DFT results

Fr4IrO4 (space group C2/m), neutral Ir vacancy, 36-atom cell by HSE (remark: not the ground state) => theoretical energy of the lowest unoccupied state relative to the highest occupied state 0.143 eV, total spin moment per cell 9 μ_B, largest local magnetic moment (spin contribution) 1.347 μ_B
Ni2AlP (space group P2_1/c, no. 14), (010)-oriented surface, 8.2 Å film by HISS => theoretical electronic band gap 0.00 eV
ScCr2AlO6 (space group R3, no. 146), neutral Sc_i, 40-atom cell by MGGAC (remark: doubtful) => theoretical largest energy gap near the Fermi level 0.945 eV
Co13Pd (space group Cm), neutral Co vacancy (site 1 of 13), 42-atom cell, Pd-rich by GGA-PBEsol => E_f 2.20 eV
In2Ga3PAs4 (space group Cm, no. 8), Al_In (next to 3 As and 1 P), 1 in 6 by r²SCAN => substitution energy E_sub -0.58 eV
Ti2TaW2Mo4 (space group C2/m), (100) surface, 19.1 Å film by rVV10 => electron work function 4.46 eV
MoFePtNi (space group I-4m2) by HSE12s => theoretical electronic band gap 0.00 eV
TiV6Mo5 (space group Cmmm, no. 65), (010)-oriented surface, 6.5 Å film by HSE => electron work function 4.88 eV
Sc2CoNiGa10 (space group P4/mmm, no. 123), neutral V_Ga (next to 8 Ga and 4 Sc), 28-atom cell by LDA => density of electronic states g(E) within roughly 0.4 eV on either side of the Fermi level 0.360 states/eV per atom
tetragonal strontium molybdate by DD-r²SCANH => theoretical largest energy gap near the Fermi level 6.586 eV, theoretical energy of the lowest unoccupied state relative to the highest occupied state 6.586 eV
ordered Sn0.4Ge0.2Si0.4 (space group P-1, no. 2), In_Ge, 1 in 6 by r²SCAN => theoretical energy of the lowest unoccupied state relative to the highest occupied state 0.000 eV
PdPt3Si8 (space group C2/m) by HISS (remark: doubtful: the k-mesh, or the interpolation on it, may be too coarse) => density of electronic states g(E) within roughly 0.4 eV on either side of the Fermi level 0.228 states/eV per atom
aluminum vanadate (AlVO4) (space group C2/m, no. 12), (001)-oriented surface, 18.1 Å film by r²SCAN => surface energy per unit area 0.60 J/m²
Ga2SSeTe (space group Cm), (010) surface, 3.9 Å film by GGA-PBEsol => surface energy per unit area 0.30 J/m²
Na2PtSe2 (space group Cmc2_1, no. 36) by GGA-PBEsol => theoretical electronic band gap 0.82 eV
In5S7 (space group C2/m, no. 12), (110)-oriented surface, 3.6 Å film by HSE => theoretical electronic band gap 0.00 eV